Calculated properties

DFT-HSE06 predicts that Cu4Cd3SnBi4 in P-43m has a theoretical Eg of 0.00 eV.